| crystal | symmetry | case | theory | remark | result |
|---|---|---|---|---|---|
| triclinic Ag3Si3AsH3I3 | P-1 | - | r2SCAN meta-GGA | - | magnetic moment 0.00 μB/atom |
| monoclinic Ti4N5 | C2/m | He_i center | r2SCAN meta-GGA | - | total magnetic moment of the cell with one extra He atom relative to the pristine cell 0.00 μB |
| rhombohedral LaAcB4C2 | R-3m | - | r2SCAN meta-GGA | - | calculated density 6.66 g cm⁻³; energy relative to the most stable decomposition products 58 meV/atom; E_coh per atom 6.38 eV atom⁻¹; Fermi-level density of states 0.32 per eV per atom |
| orthorhombic CsTcO4 (101) surface | Pbcn | - | r2SCAN+rVV10 | perhaps lowered by a distortion | E_surf 0.14 J/m2 |
| rock-salt CaTe | Fm-3m | - | r2SCAN meta-GGA | - | computed min. direct gap 3.06 eV |
| orthorhombic Ta6Mo5Pt | Immm | - | r2SCAN meta-GGA | - | cell volume per atom 16.6 A^3/atom |
| tetragonal LiCoP | P4/nmm | - | r2SCAN meta-GGA | - | formation energy from the elements -0.65 eV atom⁻¹ |
| rhombohedral CaNi4O8 (0001) surface | R-3m | - | r2SCAN+U | - | E_surf 0.95 J/m2 |